First-principles data

Compound; System; Method; Remark; Result
otherwise hydrogen-terminated Si(110) surface; band of the Si-H stretch of SiH bonded to Ge and two Si (one mode per cell) at the reacting site before the step Br* + H* → HBr(g) (at two bonded surface atoms (Ge-Br and Ge-H)), 1.3 nm² cell; rev-vdW-DF2; -; ν̃_harm 2085 cm⁻¹
splitting of surface-bound N₂H₄ into surface-bound NH₂NH and H on the rhodium (211) surface already carrying 1.7 cyclopentadienyl ligands per square nanometer; 1.78 nm² cell; rev-vdW-DF2; the search may have missed a lower arrangement of the layer; "d(N–H) at the transition state for the bond being cleaved 1.57 Å; magnitude of the TS imaginary frequency with the slab atoms held fixed 828 cm⁻¹; net QTAIM charge on the adsorbate in the transition state -0.05 e; ZPE(TS) − ZPE(reactant state) -0.25 eV"